r2SCAN+rVV10 gives a surface Rh atom (bonded to 9 Rh, and to Cl of the adsorbate; 0.1 Å above the adsorbate-free surface's top heavy atom; one of 4 alike) beside intact adsorbed TaCl5 on bare Rh(111) slab (1.01 nm⁻² coverage) a lower end of the Rh–Rh bond-length range of 2.65 Å, a longest Rh–Rh bond of 2.73 Å and a length of the Rh-Cl bond to the adsorbed species of 2.52 Å.